DFT results

## (11$\bar{2}$0)-oriented ZnSiN$_{2}$ surface (space group P3m1, #156), 7.6 Å slab
DFT-PBEsol results
theoretical band gap: 1.12 eV